Computed values

Q: What does VASP (PBEsol with hybrid band edges) give for zinc-doped AlSb with a dopant concentration of 10^19.3 cm⁻³, annealed at 400 °C after growth at 800 °C, an anion share of 0.9 and a hydrogen partial pressure of 10^−1 bar?
A: The log10 p (cm^-3) is 19.29, the acceptor ionization energy is 0.0335 eV and the dopant supersaturation is -0.303 eV.

Q: What does PBE give for Pt Σ11(113) with B?
A: The grain boundary energy is 0.055 J m-2, the segregation energy of the most weakly bound solute is -0.673 eV and the grain boundary expansion is 0.307 angstrom.

Q: What does r2SCAN give for BaNiP [Pnma, No. 62]?
A: The magnetic moment per atom is 0.0 μB/atom.

Task: estimate the r2SCAN result for CaPt [Pm-3m].
Answer: formation enthalpy -0.9 eV/atom

Q: What does r2SCAN give for NiAuSb2 [Pnnm]?
A: The D_calc is 10.05 g/cm^3, the cohesive energy Ec is 3.34 eV/atom and the DOS at the Fermi level is 0.519 per eV per atom.

Task: estimate the learned potential, on a structure that it relaxed and DFT didn't result for the La2Pd2Pb(201) surface [P4/mbm, No. 127].
Answer: ΔE_ads of N* (MLFF energy, MLFF-optimised geometry) -0.25 eV

Q: What does r2SCAN+rVV10 give for NiPd3Te4 [I-42m]?
A: The magnetic moment per atom is 0.0 μB/atom.

Task: estimate the r2SCAN+rVV10 result for ZrTe3 [P21/m, No. 11].
Answer: D_calc 6.64 g/cm^3, ΔE vs. competing phases -15 meV per atom, cohesive energy Ec 4.18 eV/atom and DOS at the Fermi level 0.29 per eV per atom
Experimentally, ZrTe3 (P21/m) has a density of 6970 kg/m³, or 6.97 g/cm³.

Q: What does r2SCAN give for TbMgNi4 [F-43m, No. 216]?
A: The atomic volume is 14 Å3/atom.

Task: estimate the B3LYP-D3(BJ) saddle energies with OrbMol vibrations in Eyring rates result for HF in the presence of trifluoroacetic acid (TFA) at 260 °C and 20000 Pa (remark: the pressure is the additive's, beside 1,000 Pa of HF).
Answer: fractional contribution of the additive to the nitride etch rate 0.98, decimal logarithm of the rate of nitride etching in nm per minute -1.07 and log₁₀ S (selectivity for nitride) 4.41

Q: What does PBE give for the MgOs(001) surface [P4/nmm, No. 129]?
A: The vacuum work function is 3.5 eV.

Task: estimate the DFT code (PBE) result for HfN on nitride planes Al·Al·Ga·Al·Ga·Al·Ga on GaN at −2% strain, In in channel plane 4 (remark: planes in order from the GaN).
Answer: areal carrier density 16.3 10¹²/cm², φb,mean 1.13 eV, lowest buckling distance among the nitride planes 0.61 angstrom, depth of the 2DEG in the channel 8.15 angstrom and subband energy separation 1.14 eV

Q: What does r2SCAN give for In(OH)2F [Cc, No. 9]?
A: The atomic volume is 10 Å3/atom.

Task: estimate the PBEsol result for SmThNF4 [R-3m, No. 166].
Answer: Wulff-averaged surface energy 0.63 J m-2, surface area fraction of the dominant form on the equilibrium crystal shape 43 %, Wulff shape flatness 1.63, elongation of the crystal's equilibrium form 1 and formation energy ΔEf for a 5 nm crystallite -3.492 eV/atom

Q: What does r2SCAN give for Li2ZnCl4 [I-42m]?
A: The stabilisation energy of the self-trapped hole relative to the delocalised hole is 0.92 eV and the energy of the self-trapped hole level above the valence band maximum is 2.64 eV.

Q: What does r2SCAN give for Ag3Mg2TaO6 [P6322, No. 182]?
A: The atomic volume is 13 Å3/atom.

Q: What does r2SCAN+rVV10 give for Ag2HgOBr2 [Cmc21]?
A: The formation enthalpy is -0.4 eV/atom.

Q: What does r2SCAN+rVV10 give for PbZrSi2O8 [I-4, No. 82]?
A: The atomic volume is 10 Å3/atom.

Task: estimate the r2SCAN+rVV10 result for alpha-Ga2O3 [R-3c].
Answer: D_calc 6.50 g/cm^3, ΔE vs. competing phases 7 meV per atom and cohesive energy Ec 5.06 eV/atom
Measurements on Ga2O3 (R-3c) find a density of 6.46 g/cm³ (α). Measurements on Ga2O3 (β, monoclinic, C2/m) find a cohesive energy of 4.9031 eV per atom (0 K).

Task: estimate the vdW-DF3-opt2 result for La2SbCl2 [R-3m, No. 166].
Answer: D_calc 5.00 g/cm^3 and DOS at the Fermi level 0.464 per eV per atom

Task: estimate the r2SCAN result for LaIr3Ga2 [P6/mmm, No. 191].
Answer: D_calc 13.40 g/cm^3, cohesive energy Ec 5.91 eV/atom and DOS at the Fermi level 0.56 per eV per atom

Task: estimate the DFT code (PBEsol) result for Si: silicon with 2 Sb added and 1 Si removed, in charge state +1, structure 0e260f.
Answer: energy relative to the starting structure -0.11 eV

Task: estimate the r2SCAN result for BiBO3 [R-3c, No. 167].
Answer: D_calc 6.82 g/cm^3, ΔE vs. competing phases 17 meV per atom and cohesive energy Ec 5.37 eV/atom

Q: What does r2SCAN give for Ba3SiO5 [I4/mcm]?
A: The D_calc is 5.75 g/cm^3, the ΔE vs. competing phases is -5 meV per atom and the cohesive energy Ec is 5.93 eV/atom.